When MnTl2Sb2Se6 [C2/m, no. 12] is calculated with r²SCAN+rVV10, the average Bader charge of Tl is 0.55 e, the average Bader charge of Mn is 1.17 e, the average Bader charge of Sb is 1.06 e and the average Bader charge of Se is -0.73 e.
We ran r²SCAN on Sn5Ga2Y4 [P2/m, no. 10] and found that its formation enthalpy is -0.68 eV/atom.
When Al4AuPd [P4/mmm, no. 123] is calculated with r²SCAN (remark: metallic, and in good metals electrons carry most of the heat), the K/G is 2.86, the longitudinal sound velocity is 5.18 km s⁻¹, the sound velocity v_T (shear mode) is 2.53 km s⁻¹, the average speed of sound is 2.84 km s⁻¹, the Debye temperature is 325 K and the κ_min is 0.84 W m-1 K-1.
When YHIBr [R3m] is calculated with r²SCAN+rVV10, the average Bader charge of Y is 1.97 e, the average Bader charge of H is -0.65 e, the average Bader charge of I is -0.61 e and the average Bader charge of Br is -0.70 e.
When ErTb3K4S8 [R-3m, no. 166] is calculated with r²SCAN+rVV10, the energy above hull (E_hull) is 1 meV atom⁻¹ and the density is 4.31 g/cm3.
We ran r²SCAN + spin-orbit coupling on Ti2Al2PbO8 [P-3, no. 147] and found that its spin-orbit-induced spin splitting in the valence band is 0.00 meV, its linear-in-k valence-band spin-splitting parameter is 0.00 eV Å, its conduction-electron spin splitting is 0.00 meV and its CB spin-splitting coefficient α is 0.00 eV Å.
When PtIrNiTa [I-4m2, no. 119] is calculated with r²SCAN, the ρλ figure of merit along the worst transport axis is 14.0 ×10⁻¹⁶ Ω m².
We ran r²SCAN+rVV10 on Nb2Cs3Br9 [P6_3/mmc, no. 194] and found that its average Bader charge of Cs is 0.85 e, its average Bader charge of Nb is 1.61 e and its average Bader charge of Br is -0.64 e.
We ran r²SCAN+rVV10 on 1T-ZrTe2 [P-3m1] and found that its bulk modulus B_0 is 27 GPa.
We ran r²SCAN on Pt2CoS4 [Imma, no. 74] and found that its real relative permittivity (n² − k²) at 633 nm is 4.2 and its imaginary part of the relative permittivity at 633 nm is 22.
When K2In2B2P4O18H2 [P-1, no. 2] is calculated with r²SCAN, the electron band mass is 0.62 m_0.
We ran HSE on Sn2LiKCl6 [P1, no. 1] and found that its calculated smallest direct band-gap energy E_g,dir is 3.97 eV, its calculated electronic band gap E_g with SOC included is 3.93 eV and its calculated minimum vertical band gap in the presence of SOC is 3.93 eV.
When CsHfCl14 [P1] is calculated with r²SCAN+rVV10, the electron mass parallel to the a-axis is 25 m_0.
When C2H2AgClN2S2 [P212121] is calculated with r²SCAN+rVV10, the average Bader charge of Ag is 0.50 e, the average Bader charge of C is 0.30 e, the average Bader charge of N is -0.78 e, the average Bader charge of H is 0.36 e, the average Bader charge of S is 0.21 e and the average Bader charge of Cl is -0.66 e.
We ran r²SCAN on Ca2ZnIn [P4/mmm] and found that its atomic volume is 26.6 Å³/atom.
We ran r²SCAN+rVV10 on C16H36I8N4O4Pb3 [P-1] and found that its electron effective mass m* (in-plane) is 5.7 m_0, its electron DOS effective mass is 4.9 m_0, its effective density of states at the conduction band edge at 300 K is 2.8e+20 per cm³, its energy separation between the two lowest conduction bands is 0.06 eV, its hole effective mass is 2.6 m_0 and its in-plane hole mass is 2.7 m_0.
When Ba2Ag3Te4 [Cmce] is calculated with r²SCAN+rVV10, the Ag 4d PDOS at E_F (states/eV/Ag atom) is 0.012, the Ba 5d PDOS at E_F (states/eV/Ba atom) is 0.009, the Te 5s PDOS at E_F (states/eV/Te atom) is 0.005 and the Te 5p PDOS at E_F (states/eV/Te atom) is 0.12.
We ran r²SCAN on PdZrP [P-62m, no. 189] and found that its average Bader charge of Zr is 1.63 e, its average Bader charge of Pd is -0.53 e and its average Bader charge of P is -1.10 e.
We ran HSE on Na3CrV2S6 [C2/m] and found that its calculated smallest direct band-gap energy E_g,dir is 1.74 eV.
We ran r²SCAN+rVV10 on PaPdPbSe3 [P2_1/m, no. 11] and found that its magnitude of m_s(Pa) with SOC is 0.79 μB.
When cobaltous thiocyanate [C2/m, no. 12] is calculated with r²SCAN+rVV10, the valence-band hole effective mass at an angle of 3° to a is 2.0 m_0, the b-axis hole effective mass is 2.3 m_0 and the hole effective mass at 3 degrees from the direction perpendicular to the ab plane is 28 m_0.
When NiZr4Si [I422, no. 97] is calculated with r²SCAN, the ε_2 at 0.5 eV excluding the intraband (Drude) term is 100, the ε_2 at 0.75 eV excluding the intraband (Drude) term is 62, the ε_2 at 1 eV excluding the intraband (Drude) term is 45, the ε_2 at 1.25 eV excluding the intraband (Drude) term is 41, the ε_2 at 1.5 eV excluding the intraband (Drude) term is 35 and the ε_2 at 2 eV excluding the intraband (Drude) term is 14.
When In3Cu3Ba [Pmmn, no. 59] is calculated with r²SCAN, the real relative permittivity (n² − k²) at 633 nm is -8.7 and the imaginary part of the relative permittivity at 633 nm is 13.
We ran r²SCAN + spin-orbit coupling on lithium zinc orthogermanate [Pmn2_1, no. 31] and found that its spin-orbit-induced spin splitting in the valence band is 0.00 meV and its conduction-electron spin splitting is 0.00 meV.
When Cu3PtSr2Ge4 [P-4m2, no. 115] is calculated with r²SCAN, the unscreened free-carrier plasma energy ħω_p is 5.38 eV, the unscreened plasma energy (minimum over polarisation directions) is 3.34 eV, the lowest bulk plasmon energy is 14.01 eV, the plasmonic quality factor −ε_1/ε_2 at 633 nm is 1.0, the absorptance averaged over the solar spectrum in the opaque limit is 34 % and the visible light transmittance of a 10 nm film is 45 %.
We ran r²SCAN on Al2PtIrLa [P4/nmm, no. 129] and found that its ρλ figure of merit along the worst transport axis is 21.9 ×10⁻¹⁶ Ω m².
We ran r²SCAN on AuNiLa [C2/m, no. 12] and found that its g(E_F) is 0.65 per eV per atom.
We ran r²SCAN+U shifted to the HSE06 gap on Ca2MnO3(PO4) [Cm] and found that its direct-transition absorption onset at α = 1 × 10⁴ cm⁻¹ is 3.39 eV, its calculated onset energy in excess of the band gap E_g is 0.04 eV, its direct-transition absorption onset at α = 10 × 10⁴ cm⁻¹ is 3.99 eV, its linear absorption coefficient (direct transitions, 589 nm) is 0.00 per μm and its ideal solar cell efficiency η (thickness L = 0.5 μm, direct absorption) is 1.7 %.
We ran r²SCAN+rVV10 on RbGaTe2 [I4/mcm] and found that its calculated smallest direct band-gap energy E_g,dir is 1.38 eV and its calculated electronic band gap E_g with SOC included is 0.85 eV.
When Ru2MgSi2 [P4/mbm, no. 127] is calculated with r²SCAN, the formation enthalpy is -0.54 eV/atom.
We ran r²SCAN on InPd2La5 [I4/mcm, no. 140] and found that its ρλ figure of merit along the worst transport axis is 34.2 ×10⁻¹⁶ Ω m² and its transport spin polarization is 4 %.
We ran r²SCAN on NdRhGe2 [Cmcm] and found that its atomic volume is 20.0 Å³/atom.